Calculated properties

Calculations on RuTi<sub>2</sub>Sc [#71] with DFT-r2SCAN yield a shear modulus of 71.3 GPa, a Young's modulus of 180 GPa, a Poisson ratio of 0.26, a density of 5.83 g/cm³, a hydrostatic bulk modulus of 125 GPa and a universal anisotropy index of 0.16.
With r2SCAN+rVV10, we obtain for C8H4Br2O2 [C2/c] an elastic constant (C11) of 25.4 GPa, an elastic constant (C12) of 9.3 GPa, an elastic constant (C13) of 15.5 GPa, an elastic constant (C22) of 18.7 GPa, an elastic constant (C23) of 5.4 GPa and an elastic constant (C33) of 21.0 GPa.
With r2SCAN+rVV10, we obtain for PtSrSb [#194] an electrons per atom (filled shells, Pt 5d) of 9.3, a band centre from the Fermi level (filled shells, Pt 5d) of -2.93 eV, an electrons per atom (filled shells, Sb 5s) of 1.7, a band centre from the Fermi level (filled shells, Sb 5s) of -9.62 eV, an electrons per atom (filled shells, Sb 5p) of 4.0 and a band centre from the Fermi level (filled shells, Sb 5p) of -2.83 eV.
With DFT-r2SCAN, we obtain for LaRuSi [P4/nmm] an elastic constant (C11) of 191 GPa, an elastic constant (C12) of 75.9 GPa, an elastic constant (C13) of 35.1 GPa, an elastic constant (C33) of 64.2 GPa, an elastic constant (C44) of 22.2 GPa and an elastic constant (C66) of 99.1 GPa.
With DFT-r2SCAN, we obtain for Al<sub>3</sub>La<sub>5</sub> [#140] a hydrostatic bulk modulus of 39.5 GPa.
With r2SCAN+rVV10, we obtain for Bi<sub>3</sub>As [#160] an elastic constant (C11) of 89.7 GPa, an elastic constant (C12) of 31.7 GPa, an elastic constant (C13) of 26.7 GPa, an elastic constant (C33) of 37.3 GPa, an elastic constant (C44) of 16.2 GPa and an elastic constant (C14) of 11.2 GPa.
With r2SCAN+rVV10 shifted to the HSE06 gap, we obtain for SiICl<sub>2</sub> [#12] a refractive index at 589 nm (at 36° from c) of 1.75, a refractive index at 589 nm (along b) of 1.79 and a refractive index at 589 nm (at 17° from a) of 1.99.
With DFT-r2SCAN, we obtain for InZn<sub>2</sub>Hf<sub>2</sub> [#65] an electrons per atom (filled shells, In 5p) of 2.7 and a band centre from the Fermi level (filled shells, In 5p) of -2.94 eV.
Calculations on MnSbTe [#156] with r2SCAN+rVV10 yield a mean Bader charge (Mn) of 0.64 e, a mean Bader charge (Sb) of -0.17 e and a mean Bader charge (Te) of -0.47 e.
With DFT-r2SCAN, we obtain for LaPd2Al2 [I4/mmm] a colour CIELAB (L*) of 79, a colour CIELAB (a*) of 3, a colour CIELAB (b*) of 13 and a colour CIELAB (C*) of 13.
Calculations on Sr<sub>3</sub>GeAs<sub>4</sub> [#62] with r2SCAN+rVV10 yield a mean Bader basin volume (Sr) of 20.5 Å³, a mean Bader basin volume (Ge) of 18.5 Å³ and a mean Bader basin volume (As) of 34.4 Å³.
Calculations on Zn<sub>6</sub>HfSc [#38] with DFT-r2SCAN yield an elastic constant (C11) of 197 GPa, an elastic constant (C12) of 79.0 GPa, an elastic constant (C13) of 49.8 GPa, an elastic constant (C22) of 115 GPa, an elastic constant (C23) of 92.3 GPa and an elastic constant (C33) of 167 GPa.